vdW-DF-cx predicts that the Ca-Pt-In compound CaPt2In7 (#139) has a density of states within about 0.4 eV of the Fermi level of 0.358 states/eV per atom.

DFT (r2SCAN) predicts that CaMg2Au2 (P2/m) has a density of states within about 0.4 eV of the Fermi level of 0.432 states/eV per atom.